First-principles data

An H atom (neighbours In at 1.92 Å (which has 5 O), In at 1.99 Å (5 O); nearest O at 2.61 and 2.62 Å) at an O vacancy holding two H (charge +2; as one H on metal and a hydroxyl; the missing O was bonded to 3 In and 1 Zn; nearest metals In at 2.1 Å, In at 2.1 Å, In at 2.6 Å, Zn at 2.7 Å and Ga at 3.2 Å) in amorphous InGaZnO4 (cooled at 3 K/ps) was studied in LAK on r2SCAN geometries (remark: such values missed their lab check, which had only other elements; a learned potential made the glass), where its quadrupole coupling C_Q of ²H equals 0.058 MHz and its field-gradient asymmetry η equals 0.12.